Computed values

crystal; symmetry; method; result
tetragonal BaNi₂As₂; I4/mmm; DFT-r2SCAN; total magnetic moment per atom 0.00 μ_B/atom
RbK₄Cl₅; I4/m; r2SCAN+rVV10; V/N 35.0 Å³/atom
AgTaSe₃; Cmcm; DFT-r2SCAN; "density-of-states ratio g(EF)/⟨g(E)⟩ (average taken on the emptier side) 0.12; electronic density of states (DOS) averaged over the emptier side 0.24 per eV per atom"
Na₄CoO₃; Cc; DFT-r2SCAN; "ρ 2.66 g/cm3; energy relative to competing phases 87 meV per atom; atomization energy per atom 3.49 eV per atom"
RbNaO; P4/nmm; DFT-PBEsol; formation enthalpy -1.09 eV per atom
Y2Pt3Si; P21/m; DFT-r2SCAN; formation enthalpy -1.25 eV per atom
Fe₅B; Cmcm; DFT-r2SCAN; "ρ 7.62 g/cm3; energy relative to competing phases 27 meV per atom; atomization energy per atom 5.01 eV per atom; DOS at the Fermi level 0.47 per eV per atom"
BiIrS3; Pnma; DFT-HSE06; computed Eg 1.07 eV